Computed values

Formula  System  Method  Remark  log₁₀ of the reaction probability per gas-surface collision at 300 °C, without blocking by the layer
reaction MoHCp(CO)3* → MoH(cyclo[CCHCHCHCH])(CO)3* + H* on Mo(110) precovered with 1.7 (Cp) per nm²  simulation cell of 1.75 nm² in the surface plane  harmonic transition-state theory on optB88-vdW//rev-vdW-DF2  the same calculation in rev-vdW-DF2 missed its lab check on clean surfaces' barriers; the barrier may be too high, as the path starts above the reactants' lowest state; may be too fast, as any rise to the separated fragments isn't counted  0.0
loss of one H atom from adsorbed N2H4 to the Rh(111) surface, leaving NH2NH* and H*, at a PF3 precoverage of 3.0 per nm²  simulation cell of 1.01 nm² in the surface plane  harmonic transition-state theory on RPBE//rev-vdW-DF2  any barrier to entering the layer is left out  -5.7
the reaction Ru(cod)(CO)3* → Ru(cod)(CO)2* + CO* on Ru(0001) precovered with 10.1 H per nm²  1.59 nm² cell, cod: 1,5-cyclooctadiene  harmonic transition-state theory on RPBE//rev-vdW-DF2  the search may have missed a lower arrangement of the layer; may be too fast, as any rise to the separated fragments isn't counted  -2.3
bond scission in HCOOH* to give HCO* and OH* on Ir(211) with a pre-existing CH2CHCH2 adlayer of density 1.8 nm⁻²  simulation cell of 1.09 nm² in the surface plane  harmonic transition-state theory on r²SCAN+rVV10//rev-vdW-DF2  the same calculation in rev-vdW-DF2 missed its lab check on clean surfaces' barriers; any barrier to entering the layer is left out  0.0